{"compound": "NiMgF5", "space_group": "P2_1/c", "method": "r2SCAN+U", "average vibrational frequency of the magnesium atoms [cm⁻¹]": 306, "average vibrational frequency of the nickel atoms [cm⁻¹]": 330, "average vibrational frequency of the fluorine atoms [cm⁻¹]": 318}
{"compound": "GaGeAsS", "space_group": "P3m1", "method": "r2SCAN+rVV10", "average vibrational frequency of the gallium atoms [cm⁻¹]": 170, "average vibrational frequency of the germanium atoms [cm⁻¹]": 198, "average vibrational frequency of the arsenic atoms [cm⁻¹]": 175, "average vibrational frequency of the sulfur atoms [cm⁻¹]": 247}
{"compound": "K3VO8", "space_group": "I-42m", "method": "r2SCAN", "average vibrational frequency of the potassium atoms [cm⁻¹]": 125, "average vibrational frequency of the vanadium atoms [cm⁻¹]": 391, "average vibrational frequency of the oxygen atoms [cm⁻¹]": 406}
{"compound": "CrMnGeO6", "space_group": "P4_2nm", "method": "r2SCAN+U", "average vibrational frequency of the manganese atoms [cm⁻¹]": 338, "average vibrational frequency of the chromium atoms [cm⁻¹]": 338, "average vibrational frequency of the germanium atoms [cm⁻¹]": 263, "average vibrational frequency of the oxygen atoms [cm⁻¹]": 499}